Simulation summary

| crystal | space group | case | functional | remark | result |
|---|---|---|---|---|---|
| AlN with dual cation substitution by Zn (16.7%) and Ti (16.7%) in the layered-hexagonal (h-BN-type) phase, layers held planar | - | film constrained in plane to the (0001) net of the wurtzite phase, equibiaxial strain +3%, alloy modeled by one Al32Zn8Ti8N48 SQS | HSE06 on r2SCAN+rVV10 geometries | not checked against measurements | energy referenced to the wurtzite film 148.3 meV per formula unit |
| HfZrO4 (hafnium zirconate) | Pc, monoclinic | Ga-for-Hf substitution neighboring a La-for-Hf substitution, polar orthorhombic phase, Hf and Zr in alternate (001) planes, charge -1, spin 1/2, about C1 symmetry, nucleus: O with 1 O at 2.09 Å, 1 Hf at 2.13 Å and 2 Zr at 2.15 to 2.24 Å, with the most spin | DD-PBE0 on HSE06 geometries | this charge is never the stable one | isotropic hyperfine parameter a for ¹⁷O -77.8 MHz; ¹⁷O anisotropic hfi parameter (A∥ − a)/2 -82.2 MHz; nuclear quadrupole coupling constant of ¹⁷O -8.21 MHz; Voronoi atomic spin population ρ 0.511 electrons |
| monoclinic hafnium(IV) oxide | - | Sr-for-Hf substitution neighboring a Ti-for-Hf substitution, most stable configuration of each charge state | HSE06 | not checked against measurements | ΔE_form at ε_vol = -1.5% (hydrostatic), q = -2, EF at VBM 233 meV; ΔE_form at ε_vol = +1.5% (hydrostatic), q = -2, EF at VBM -213 meV; ΔE_form (-2% biaxial strain, (001) plane, q = -2, EF at VBM) 393 meV; ΔE_form (+2% biaxial strain, (001) plane, q = -2, EF at VBM) -355 meV; change in defect formation energy at -1% strain under uniaxial stress along [100], charge state -2, Fermi level at the VBM 137 meV; change in defect formation energy at +1% strain under uniaxial stress along [100], charge state -2, Fermi level at the VBM -141 meV |
| Ru(0001), with a quarter layer of O in hcp hollows (2×2) | - | band of the symmetric C-H stretch of CH3 bonded to N (6 modes per cell) at the reacting site after the step Hf(NMe2)4 → Hf(NMe2)3* + NMe2*, cell area 1.0 nm² | rev-vdW-DF2 | the product may have lower forms | mean bond distance of the stretching bonds 1.109 Å |
| wurtzite aluminium nitride | - | Cd-for-Al substitution, charge +1, spin 1, about C1 symmetry, nucleus: Al with 4 N at 1.87 to 1.91 Å, 1.91 Å from the atom with the most spin | PBEsol on HSE06 geometries | the isotropic part lacks core polarization | ²⁷Al isotropic hyperfine coupling constant -7.41 MHz; axial part b of the aluminum-27 hyperfine interaction (A∥ = A_iso + 2b) 0.29 MHz |
| (0001) surface of β-Si3N4 bearing 6.0 NH2 and 6.0 NH per square nanometer | - | band of the scissor of CH2 bonded to C and N (mixed with the antisymmetric deformation of CH3 bonded to N; antisymmetric deformation of CH3 bonded to C; one mode per cell) at the reacting site after the step N-Hf(NH2)(NEtMe)2* + NH3 → N-Hf(NH2)2(NEtMe)* + HNEtMe (earlier: Hf(NEtMe)4 binds at N-H and loses NEtMe as HNEtMe, then NH3 replaces the grafted group's NEtMe with NH2, releasing HNEtMe), cell area 1.5 nm² | r2SCAN+rVV10 | the product may have lower forms | weight of the assigned motion in the band 52 % |
| LiIr3 | Imm2 | (010) top surface, current along [100], single crystal with fully diffuse surfaces | r2SCAN + a Boltzmann size-effect model | not checked against measurements; its bulk resistivity comes from a calculation that missed its lab check | ρ_film (5 nm, 295 K) 11.5 μΩ·cm; ρ_film (10 nm, 295 K) 10.3 μΩ·cm; ρ_film (20 nm, 295 K) 9.63 μΩ·cm |
| WSi2 (tungsten silicide) | I4/mmm, tetragonal | Hf-for-Si substitution, chemical potentials bounded by the elemental phases or spontaneous vacancy formation, competing compounds not considered | optB86b-vdW on r2SCAN geometries | not checked against measurements; may not be converged with the cell's size | solution energy of Hf under W-rich conditions, relative to bulk Hf 1.36 eV; solution energy of Hf under Si-rich conditions, relative to bulk Hf 1.82 eV |
| a-Al2O3 (7.2 F/nm²) | - | C atom (bonded to H and 2 C; one of 3 alike) of intact adsorbed MgCp2, surface coverage 0.90 nm⁻² | HSE06 ΔSCF on r2SCAN+rVV10 geometries | not checked against measurements; one small patch, and a learned potential made the glass; the surface is metastable, as it has a lower form; partly dissociated, with a bond stretched by over 18%; a bond of the surface opens | C 1s CLS (zero at C attached to H, 2 C and Mg in gas-phase Mg(Cp)2) 0.81 eV |
| bare Re(0001) | - | ordered monolayer of the amine C18H39N (R-NH2 → RNH2*, R = octadecyl), 4.36 molecules per nm², 2 per cell | rev-vdW-DF2 | not checked against measurements | energy of reaction per attached molecule starting from the unfunctionalised substrate and the gas (negative if downhill) -2.39 eV; areal reaction energy ΔE/A (uncoated surface and gas as reference, ΔE < 0 favorable) -10.4 eV/nm²; φ (uncoated substrate) 5.27 eV |
| α-cristobalite SiO2(101) with a single-silanol density of 4.9 nm⁻² | - | reaction O-SiMe(OMe)2* + H2O → O-SiMe(OH)(OMe)* + MeOH (co-reactant's ligand exchange; following O-H* + SiMe(OMe)3 → O-SiMe(OMe)2* + MeOH; the grafted Si is bonded to one O of the surface), 1.63 nm² supercell | HSE06-D3(BJ)//r2SCAN+rVV10 | - | E_LUMO of the reacted slab vs. vacuum (any gas-phase product removed) -1.27 eV |
| Bi substituting for Cu in amorphous Cu50Ta50 | - | arithmetic mean over sites | RPBE on r2SCAN geometries | not checked against measurements; a learned potential made the glass; only 2 sites gave a value | ΔE_sub, reference: bulk Bi, bulk Cu 1.53 eV |